DFT results

| Compound | Method | Remark | Log10 of the forward rate constant in s⁻¹ (200 °C) | Log10 of the forward rate constant in s⁻¹ (300 °C) | Log10 of the forward rate constant in s⁻¹ (400 °C) | Log10 of the backward rate constant in s⁻¹ (300 °C, per site at unit coverages) | Log10 of the reaction probability per collision from the gas (300 °C) |
|---|---|---|---|---|---|---|---|
| surface reaction BF3_ads → BF2_ads + F_ads on single-crystal Rh(100) | harmonic transition-state theory on rev-vdW-DF2 | this method missed its lab check on barriers | 3.9 | 5.2 | 6.1 | 10.3 | -7.8 |